Simulation summary

r2SCAN predicts that ordered Mg0.25Cd0.25Zn0.5Se0.5S0.5 (#8) (remark: doubtful: it includes the strain energy of another functional's geometry) has an energy of mixing from MgCdZn2Se4 and MgCdZn2S4 in the Cm structure of -0.914 meV/atom.